In4Ni4BiSb3 (space group P-43m) by revTPSS => calculated band gap 0.00 eV